## sphalerite-type GaN with Er occupying 50% of the cation sublattice, fully relaxed Ga24Er24N48 supercell, one special quasi-random structure
HSE06 on r2SCAN+rVV10 geometries results
remark: not checked against measurements; 4f levels left out
highest filled level relative to the wurtzite phase's (aligned at the anions): -0.07 eV
lowest empty level relative to the wurtzite phase's (aligned at the anions): -0.19 eV

## sphalerite-structure Al0.83Sc0.17N substituted with oxygen on 12.5% of the anion sites and compensating metal vacancies on 4.17% of the cation sites, fully relaxed Al38Sc8N42O6 supercell, one special quasi-random structure
HSE06 on r2SCAN+rVV10 geometries results
remark: not checked against measurements
highest filled level relative to the wurtzite phase's (aligned at the anions): -0.56 eV
lowest empty level relative to the wurtzite phase's (aligned at the anions): -0.99 eV